BEEF-vdW on rev-vdW-DF2 geometries gives an ordered monolayer of the carboxylic acid C9H18O2 (R-COOH → RCOO* + H*, R = octyl, H* on a surface anion) on adsorbate-free anatase TiO₂(101) (remark: not checked against measurements; a small difference, which magnifies errors; at one density or more, protons moved, so the layer isn't quite the equation's product) a reaction energy ΔE_r per molecule inserted into the monolayer (from 2.58 to 3.45 molecules/nm², negative if downhill) of -1.6 eV and a reaction energy ΔE_r per molecule inserted into the monolayer (from 3.45 to 5.17 molecules/nm², negative if downhill) of -1.2 eV. optB88-vdW on rev-vdW-DF2 geometries gives an ordered monolayer of the alcohol C8H18O (R-OH → RO* + H*, R = octyl, H* on a surface anion) on bare (001) surface of the monoclinic polymorph of HfO₂ (remark: not checked against measurements; a small difference, which magnifies errors) a reaction energy ΔE_r per molecule inserted into the monolayer (from 2.53 to 3.79 molecules/nm², negative if downhill) of -2.9 eV. r2SCAN+rVV10 on rev-vdW-DF2 geometries predicts that an ordered monolayer of the phosphonic acid C12H24F3O3P (R-PO(OH)2 → RPO3H* + ½ H2, R = 12,12,12-trifluorododecyl) on adsorbate-free Cu(111) surface (remark: not checked against measurements; a small difference, which magnifies errors) has a reaction energy ΔE_r per molecule inserted into the monolayer (from 3.04 to 3.64 molecules/nm², negative if downhill) of -3.1 eV and a reaction energy ΔE_r per molecule inserted into the monolayer (from 3.64 to 4.55 molecules/nm², negative if downhill) of -2.5 eV. rev-vdW-DF2//r2SCAN+rVV10 gives an inhibitor layer of acetic acid (bound by AcOH + OH* → C2H3O2* + H2O) on wurtzite CoO(0001) with 5.7 bridging OH per nm² (a model of native cobalt oxide) (1.40 nm² cell) (remark: r2SCAN+rVV10 missed its lab check on layers' densities and losses; this method nearly closes the oxide's gap) a reaction energy per newly adsorbed molecule as the surface density rises from 0 to 0.7 molecules/nm² of -0.84 eV, a reaction energy per newly adsorbed molecule as the surface density rises from 0.7 to 1.4 molecules/nm² of -0.88 eV, a reaction energy per newly adsorbed molecule as the surface density rises from 1.4 to 2.1 molecules/nm² of -0.85 eV, a reaction energy per newly adsorbed molecule as the surface density rises from 2.1 to 2.8 molecules/nm² of -0.96 eV, a reaction energy per newly adsorbed molecule as the surface density rises from 2.8 to 3.6 molecules/nm² of -0.92 eV and a reaction energy per newly adsorbed molecule as the surface density rises from 3.6 to 4.3 molecules/nm² of -0.95 eV. optB88-vdW//r2SCAN+rVV10 gives an inhibitor layer of octylphosphonic acid (bound by OctPO3H2 → OctPO3H2*) on amorphous Al2O3 with 7.2 OH per nm² (1.11 nm² cell) (remark: r2SCAN+rVV10 missed its lab check on layers' densities and losses; one patch of a glass that a learned potential made; some protons have moved; the slab has a lower form) a reaction energy per newly adsorbed molecule as the surface density rises from 0 to 0.9 molecules/nm² of -2.81 eV, a reaction energy per newly adsorbed molecule as the surface density rises from 0.9 to 1.8 molecules/nm² of -2.65 eV, a reaction energy per newly adsorbed molecule as the surface density rises from 1.8 to 2.7 molecules/nm² of -2.17 eV, a reaction energy per newly adsorbed molecule as the surface density rises from 2.7 to 3.6 molecules/nm² of -2.52 eV, a reaction energy per newly adsorbed molecule as the surface density rises from 3.6 to 4.5 molecules/nm² of -2.34 eV and a reaction energy per newly adsorbed molecule as the surface density rises from 4.5 to 5.4 molecules/nm² of -0.84 eV. optB88-vdW//r2SCAN+rVV10 gives an inhibitor layer of trimethoxy(propyl)silane (bound by Si(nPr)(OMe)3 + H* → SiC5H13O2* + CH4O) on TiN(111), with a full layer of O in the places of the next N, and H on one O in three (1.62 nm² cell) (remark: r2SCAN+rVV10 missed its lab check on layers' densities and losses) a reaction energy per newly adsorbed molecule as the surface density rises from 0 to 0.6 molecules/nm² of -0.93 eV, a reaction energy per newly adsorbed molecule as the surface density rises from 0.6 to 1.2 molecules/nm² of -1.14 eV, a reaction energy per newly adsorbed molecule as the surface density rises from 1.2 to 1.8 molecules/nm² of -0.93 eV and a reaction energy per newly adsorbed molecule as the surface density rises from 1.8 to 2.5 molecules/nm² of -0.24 eV. optB88-vdW//r2SCAN+rVV10 predicts that an inhibitor layer of acetylacetone (enol) (bound by Hacac + OH* → C5H7O2* + H2O) on disordered RuO₂ layer on Ru(0001), with 3.8 OH per nm² (a model of ruthenium's native oxide) (1.57 nm² cell) (remark: r2SCAN+rVV10 missed its lab check on layers' densities and losses; its electronic state is in doubt; one patch of a glass that a learned potential made; sensitive to the site) has a reaction energy per newly adsorbed molecule as the surface density rises from 0 to 0.6 molecules/nm² of -0.96 eV, a reaction energy per newly adsorbed molecule as the surface density rises from 0.6 to 1.3 molecules/nm² of -0.50 eV, a reaction energy per newly adsorbed molecule as the surface density rises from 1.3 to 1.9 molecules/nm² of -0.70 eV, a reaction energy per newly adsorbed molecule as the surface density rises from 1.9 to 2.5 molecules/nm² of -0.09 eV and a reaction energy per newly adsorbed molecule as the surface density rises from 2.5 to 3.2 molecules/nm² of 0.49 eV. HSE06-D3(BJ)//r2SCAN+rVV10 gives an inhibitor layer of butyl(dimethylamino)dimethylsilane (bound by SiMe2(nBu)(NMe2) + H* → SiC6H15* + C2H7N) on amorphous SiO2 with 4.1 OH per nm² (1.45 nm² cell) (remark: r2SCAN+rVV10 missed its lab check on layers' densities and losses; one patch of a glass that a learned potential made; the slab has a lower form) a reaction energy per newly adsorbed molecule as the surface density rises from 0 to 0.7 molecules/nm² of -1.39 eV, a reaction energy per newly adsorbed molecule as the surface density rises from 0.7 to 1.4 molecules/nm² of -1.22 eV, a reaction energy per newly adsorbed molecule as the surface density rises from 1.4 to 2.1 molecules/nm² of -1.27 eV and a reaction energy per newly adsorbed molecule as the surface density rises from 2.1 to 2.8 molecules/nm² of -0.71 eV. r2SCAN+rVV10 on rev-vdW-DF2 geometries gives an ordered monolayer of the sulfonic acid C10H5F17O3S (R-SO3H → RSO3* + ½ H2, R = 1H,1H,2H,2H-perfluorodecyl) on adsorbate-free W(110) surface (remark: not checked against measurements; a small difference, which magnifies errors) a reaction energy ΔE_r per molecule inserted into the monolayer (from 2.36 to 2.83 molecules/nm², negative if downhill) of -3.4 eV and a reaction energy ΔE_r per molecule inserted into the monolayer (from 2.83 to 3.54 molecules/nm², negative if downhill) of -3.9 eV. BEEF-vdW on rev-vdW-DF2 geometries gives an ordered monolayer of the phosphonic acid C18H39O3P (R-PO(OH)2 → RPO3H* + ½ H2, R = octadecyl) on bare Ag(111) (remark: not checked against measurements; a small difference, which magnifies errors) a reaction energy ΔE_r per molecule inserted into the monolayer (from 3.47 to 3.97 molecules/nm², negative if downhill) of -0.6 eV and a reaction energy ΔE_r per molecule inserted into the monolayer (from 3.97 to 4.63 molecules/nm², negative if downhill) of -1.1 eV. BEEF-vdW on rev-vdW-DF2 geometries predicts that an ordered monolayer of the amine C8H19N (R-NH2 → RNH2*, R = octyl) on bare (001) surface of the monoclinic polymorph of WO₃ (remark: not checked against measurements; a small difference, which magnifies errors) has a reaction energy ΔE_r per molecule inserted into the monolayer (from 1.84 to 3.69 molecules/nm², negative if downhill) of -1.5 eV. RPBE//r2SCAN+rVV10 predicts that an inhibitor layer of thiophene (bound by thiophene → C4H4S*) on Mo(110) (clean surface) (1.54 nm² cell) (remark: r2SCAN+rVV10 missed its lab check on layers' densities and losses; a denser layer of further products may form) has a reaction energy per newly adsorbed molecule as the surface density rises from 2 to 2.6 molecules/nm² of -2.14 eV. optB88-vdW on rev-vdW-DF2 geometries predicts that an ordered monolayer of the phosphonic acid C12H11O3P (R-PO(OH)2 → RPO3H* + ½ H2, R = biphenyl-4-yl) on bare Ru(0001) (remark: not checked against measurements; a small difference, which magnifies errors) has a reaction energy ΔE_r per molecule inserted into the monolayer (from 3.17 to 3.97 molecules/nm², negative if downhill) of -3.3 eV and a reaction energy ΔE_r per molecule inserted into the monolayer (from 3.97 to 4.54 molecules/nm², negative if downhill) of -2.9 eV.